Simulation summary

We ran DFT (r2SCAN) on Cd3O2Cl2 in P21/c and found that its principal component of the electric field gradient at the oxygen site is -2.42 ×10²¹ V/m², its asymmetry parameter of the electric field gradient at O is 0.16, its absolute value of the nuclear quadrupole coupling constant of oxygen is 1.50 MHz, its highest pure quadrupole resonance frequency of oxygen is 0.446 MHz, its principal component of the electric field gradient at the chlorine site is -5.10 ×10²¹ V/m² and its asymmetry parameter of the electric field gradient at Cl is 0.46.
When YSc2Ru in Cmcm is calculated with DFT (r2SCAN), the principal component of the electric field gradient at the yttrium site is 5.87 ×10²¹ V/m², the asymmetry parameter of the electric field gradient at Y is 0.18, the principal component of the electric field gradient at the scandium site is -1.06 ×10²¹ V/m², the asymmetry parameter of the electric field gradient at Sc is 0.87, the absolute value of the nuclear quadrupole coupling constant of scandium is 5.64 MHz and the highest pure quadrupole resonance frequency of scandium is 1.11 MHz.
When Ba3GeCl2 in Immm is calculated with r2SCAN+rVV10, the principal component of the electric field gradient at the germanium site is -3.63 ×10²¹ V/m², the asymmetry parameter of the electric field gradient at Ge is 0.64, the absolute value of the nuclear quadrupole coupling constant of germanium is 17.2 MHz, the highest pure quadrupole resonance frequency of germanium is 2.77 MHz, the principal component of the electric field gradient at the chlorine site is 0.92 ×10²¹ V/m² and the asymmetry parameter of the electric field gradient at Cl is 0.52.
We ran DFT (r2SCAN) on Ba2Ca3Al3Ge4 in P-62m and found that its principal component of the electric field gradient at the barium site is 0.74 ×10²¹ V/m², its asymmetry parameter of the electric field gradient at Ba is 0.00, its absolute value of the nuclear quadrupole coupling constant of barium is 4.21 MHz, its highest pure quadrupole resonance frequency of barium is 2.11 MHz, its principal component of the electric field gradient at the calcium site is -0.66 ×10²¹ V/m² and its asymmetry parameter of the electric field gradient at Ca is 0.04.
We ran r2SCAN+rVV10 on C30H24O4P2 in P-1 and found that its principal component of the electric field gradient at the phosphorus site is 6.93 ×10²¹ V/m² and its asymmetry parameter of the electric field gradient at P is 0.22.
When Cs3Ag2InF9 in P-3m1 is calculated with DFT (r2SCAN), the principal component of the electric field gradient at the silver site is -0.13 ×10²¹ V/m², the asymmetry parameter of the electric field gradient at Ag is 0.00, the principal component of the electric field gradient at the indium site is 0.45 ×10²¹ V/m², the asymmetry parameter of the electric field gradient at In is 0.00, the absolute value of the nuclear quadrupole coupling constant of indium is 8.38 MHz and the highest pure quadrupole resonance frequency of indium is 1.40 MHz.
We ran DFT (r2SCAN) on WNiRhIr in I-4m2 and found that its principal component of the electric field gradient at the tungsten site is -6.31 ×10²¹ V/m², its asymmetry parameter of the electric field gradient at W is 0.00, its principal component of the electric field gradient at the nickel site is -1.90 ×10²¹ V/m², its asymmetry parameter of the electric field gradient at Ni is 0.00, its absolute value of the nuclear quadrupole coupling constant of nickel is 7.43 MHz and its highest pure quadrupole resonance frequency of nickel is 3.72 MHz.
When Fr2TlYBr6 in Fm-3m is calculated with r2SCAN+rVV10, the principal component of the electric field gradient at the francium site is 0.00 ×10²¹ V/m², the principal component of the electric field gradient at the thallium site is 0.00 ×10²¹ V/m², the principal component of the electric field gradient at the yttrium site is 0.00 ×10²¹ V/m², the principal component of the electric field gradient at the bromine site is 8.86 ×10²¹ V/m², the asymmetry parameter of the electric field gradient at Br is 0.00 and the absolute value of the nuclear quadrupole coupling constant of bromine is 66.1 MHz.
When Ca4MgIr in C2/c is calculated with DFT (r2SCAN), the principal component of the electric field gradient at the magnesium site is -0.51 ×10²¹ V/m², the asymmetry parameter of the electric field gradient at Mg is 0.48, the absolute value of the nuclear quadrupole coupling constant of magnesium is 2.48 MHz and the highest pure quadrupole resonance frequency of magnesium is 0.713 MHz.
When KBr2Cl6 in C2/c is calculated with r2SCAN+rVV10, the principal component of the electric field gradient at the potassium site is 0.52 ×10²¹ V/m², the asymmetry parameter of the electric field gradient at K is 0.97, the absolute value of the nuclear quadrupole coupling constant of potassium is 0.761 MHz, the highest pure quadrupole resonance frequency of potassium is 0.436 MHz, the principal component of the electric field gradient at the bromine site is 105 ×10²¹ V/m² and the asymmetry parameter of the electric field gradient at Br is 0.19.
When K2TlLaF8 in P2/m is calculated with DFT (r2SCAN), the principal component of the electric field gradient at the lanthanum site is 5.68 ×10²¹ V/m², the asymmetry parameter of the electric field gradient at La is 0.30, the absolute value of the nuclear quadrupole coupling constant of lanthanum is 28.3 MHz and the highest pure quadrupole resonance frequency of lanthanum is 6.00 MHz.
We ran DFT (r2SCAN) on AgMnTeO6 in P-31c and found that its principal component of the electric field gradient at the tellurium site is 5.20 ×10²¹ V/m², its asymmetry parameter of the electric field gradient at Te is 0.00, its principal component of the electric field gradient at the oxygen site is -11.1 ×10²¹ V/m², its asymmetry parameter of the electric field gradient at O is 0.50, its absolute value of the nuclear quadrupole coupling constant of oxygen is 6.86 MHz and its highest pure quadrupole resonance frequency of oxygen is 1.97 MHz.